formula, symmetry, system, functional, remark, result, experiment
Al3Ga2Sb4P, Cm, -, MACE-MPA-0 (machine-learned potential), -, GH 27.45 GPa; VRH Young's modulus 70.54 GPa; highest Γ-point phonon frequency of the simulation cell 388.6 cm^-1; mixing enthalpy with respect to Cm Ga2Al3Sb5 and Cm Ga2Al3P5 33.44 meV/atom; isotropic Poisson ratio (VRH) 0.285; Vickers hardness (empirical model) 4.145 GPa, -
NaLiMnS2 (sodium lithium manganese sulfide), P1, -, r2SCAN, -, largest local spin magnetic moment μ_spin 4.292 Bohr magnetons, -
HfSn3S8 (hafnium tin sulfide), Pm, "neutral S-site vacancy (VS) (site 4 of 8), 24-atom host supercell, chemical potentials taken from the elemental phases", PBEsol, doubtful: it includes the strain energy of another functional's geometry, formation enthalpy 1.30 eV, -
Au4Zn intermetallic, R-3m, "(10-11) slab, 7.5 Å thick", PET-OMat-S (machine-learned potential), -, surface energy σ 0.70 J/m2, -
SnZrS3Se, Pmn2_1, "2D sheet, N = 5 layers", HISS+SOC, -, theoretical smallest direct gap 1.555 eV, -
AcLaS4 (actinium lanthanum sulfide), -, "slab cut parallel to the (010) plane, approximately 8 Å thick, indexed in the unit cell of the ordered structure", HISS, -, theoretical energy gap 2.96 eV, -
La2Y4Sn3O2, I4/mmm, "neutral Y-on-Sn antisite (9-fold site), 33-atom cell", WC, -, average DOS within approximately ±0.4 eV of the Fermi level 0.585 states/eV per atom, -
IrGe2, C2/m, "neutral Ge vacancy (4-fold site), 36-atom cell", r2SCAN, -, average DOS within approximately ±0.4 eV of the Fermi level 0.379 states/eV per atom, -
NaNiO2, Pmmn, "(010) surface, 11.3 Å film", LDA, doubtful: it includes the strain energy of another functional's geometry, surface energy σ 0.42 J/m2, -
GaIn5P2Sb4, Cm, -, N12, -, heat of formation -0.06 eV atom⁻¹, -
GaAl3N4 (gallium aluminum nitride), R3m, "As dopant on a N site (AsN) (site 6 of 8), x_As = 12.5%", HSE06, -, theoretical energy gap between occupied and unoccupied states 0.000 eV, -
Zr3ZnIn2, P4/mmm, "(110) surface, 4.4 Å film", LDA, -, average DOS within approximately ±0.2 eV of the Fermi level 1.814 states/eV per atom, -
HgZn2S3 (mercury zinc sulfide), P2_1, -, r2SCAN+D3(BJ), -, cell volume per atom 21.2 Å³/atom, -
RbMgBi intermetallic, P4/nmm, "(100) slab, 12.4 Å thick", HISS, -, theoretical energy gap 1.00 eV, -
ZrWSi (zirconium tungsten silicide), Pnma, "(100) slab, 10.4 Å thick", r2SCAN+rVV10, -, work function φ 3.26 eV, -
Pt2AgB (platinum silver boride), P2_1/m, "(110) slab, 12.5 Å thick", PBEsol, -, average DOS within approximately ±0.2 eV of the Fermi level 0.308 states/eV per atom, -
Sr2MgSb2, Cmc21, -, r2SCAN, -, heat of formation -1.13 eV atom⁻¹, -
NbNiSi2 (niobium nickel silicide), P4/nmm, -, PBEsol, -, heat of formation -0.66 eV atom⁻¹, -
CuI2Br, P21/m, -, HSE06, doubtful: it includes the strain energy of another functional's geometry, heat of formation -0.32 eV atom⁻¹, -
B1 yttrium nitride, -, "vanadium dopant on an Y site, on 1 of 16 sublattice sites", HSE06, -, theoretical widest gap in the density of states around EF 1.333 eV; theoretical energy gap between occupied and unoccupied states 0.000 eV, undoped YN (Fm-3m): band gap 1.5 eV
VOF2 (vanadium oxydifluoride), P1, "Fe dopant on a vanadium site (Fe_V) (site 4 of 4), on 1 of 12 sublattice sites", HISS, -, theoretical widest gap in the density of states around EF 2.408 eV; theoretical energy gap between occupied and unoccupied states 2.408 eV; cell spin magnetic moment 15 Bohr magnetons; largest local spin magnetic moment μ_spin 4.279 Bohr magnetons, -
NaMg2AlS4 (sodium magnesium aluminum sulfide), I-42m, "(100) slab, 9.0 Å thick", WC, -, ionization potential 5.68 eV, -
Y2CBr2, R-3m, "2D sheet, 1L nanosheet", r2SCAN+D3(BJ)-ATM, -, electron affinity χ 4.67 eV, -
D022 Ni3W, -, -, PBEsol, -, frequency of the lowest Γ-point optical mode (negative values denote imaginary frequencies) 184.1 cm^-1, -
Sr2Ir4ZnSn3 intermetallic, P-4m2, -, rev-vdW-DF2, -, average DOS within approximately ±0.4 eV of the Fermi level 0.423 states/eV per atom, -
Ir5CuAl4 intermetallic, P4/mmm, "(110) slab, 6.3 Å thick", HSE06, -, average DOS within approximately ±0.2 eV of the Fermi level 0.403 states/eV per atom, -
HfTiPt3 intermetallic, Cmcm, -, LDA, doubtful: it includes the strain energy of another functional's geometry, heat of formation -1.02 eV atom⁻¹, -
MgCd2Hg2Te5, Cm, "Au substituting for Hg (site 1 of 2), 1 in 6", HSE06, -, substitution energy E_sub 1.24 eV, -
Nb2RuPd5 intermetallic, Pbam, -, r2SCAN, -, lattice parameter a 5.611 Å; b-axis length 11.19 Å; unit cell dimension c 3.857 Å, -
Ir7Rh2, P-31m, "(10-10) surface, 8.1 Å film", HSE06, -, theoretical energy gap 0.00 eV, -
SnHf2S3Se3, P3m1, "In dopant on a Sn site (InSn), on 1 of 4 sublattice sites", r2SCAN+rVV10, -, substitution energy E_sub 0.46 eV, -
T-yttrium niobate, -, -, rSCAN, doubtful: it includes the strain energy of another functional's geometry, heat of formation -3.41 eV atom⁻¹, -